formula, space group, system, method, remark, result
CrWN2 (110) surface, "I4mm, #107", 5.9 Å film, PBE, "doubtful: the k-mesh, or the interpolation on it, may be too coarse", electronic DOS in a window of about ±0.2 eV centered on the Fermi energy 0.431 states/eV per atom
Cr, -, "(001) film, about 10 Å thick, with Mn for the outermost Cr", WC, doubtful, electronic DOS in a window of about ±0.2 eV centered on the Fermi energy 0.636 states/eV per atom; spin polarization around the Fermi energy 1.24 %; highest spin moment of any atom 3.062 μB
W2Ta, "Fmmm, #69", -, PBE, -, electronic DOS in a window of about ±0.2 eV centered on the Fermi energy 0.441 states/eV per atom; average band velocity magnitude at E_F 7.962 10⁵ m/s
alpha-MoB2 (11-20) surface, "P6/mmm, #191", 10.6 Å film, r2SCAN, -, electronic DOS in a window of about ±0.2 eV centered on the Fermi energy 0.481 states/eV per atom
PdSi (001) surface, "P4/nmm, #129", 5.0 Å film, r2SCAN, doubtful, electronic DOS in a window of about ±0.2 eV centered on the Fermi energy 0.265 states/eV per atom
PdNi3, Pmmm, "(110) surface, 4.1 Å film", LDA, -, electronic DOS in a window of about ±0.2 eV centered on the Fermi energy 2.040 states/eV per atom; spin polarization around the Fermi energy -78.77 %; highest spin moment of any atom 0.738 μB
InNi2Sb (100) surface, "Pmn21, #31", 5.8 Å film, PBEsol, -, electronic DOS in a window of about ±0.2 eV centered on the Fermi energy 0.648 states/eV per atom
Fe2TaSc (110) surface, "Fm-3m, #225", 4.3 Å film, PBEsol, doubtful, electronic DOS in a window of about ±0.2 eV centered on the Fermi energy 1.460 states/eV per atom
RuRe (11-20) surface, "R-3m, #166", 5.4 Å film, LDA (VWN), -, electronic DOS in a window of about ±0.2 eV centered on the Fermi energy 0.870 states/eV per atom
GdFeO3-type TiYO3 (001) surface, -, 10.4 Å film, PBEsol, -, electronic DOS in a window of about ±0.2 eV centered on the Fermi energy 0.578 states/eV per atom
Sc, Fm-3m, "(111) surface, 8.1 Å film", PBEsol, -, electronic DOS in a window of about ±0.2 eV centered on the Fermi energy 2.390 states/eV per atom
Ni3Fe2 (100) surface, "C2/m, #12", 7.2 Å film, PBEsol, -, electronic DOS in a window of about ±0.2 eV centered on the Fermi energy 1.123 states/eV per atom; spin polarization around the Fermi energy -71.60 %; highest spin moment of any atom 2.854 μB
SnCu3, "P63/mmc, #194", -, WC, -, electronic DOS in a window of about ±0.2 eV centered on the Fermi energy 0.263 states/eV per atom
C54 TiSi2 (100) surface, "Fddd, #70", 4.8 Å film, PBEsol, -, electronic DOS in a window of about ±0.2 eV centered on the Fermi energy 0.625 states/eV per atom
TaMo3Se8, Cm, "sheet, 1 layer", vdW-DF-C09, -, electronic DOS in a window of about ±0.2 eV centered on the Fermi energy 0.388 states/eV per atom
ScLaH4, "R-3m, #166", -, PW91, -, electronic DOS in a window of about ±0.2 eV centered on the Fermi energy 0.327 states/eV per atom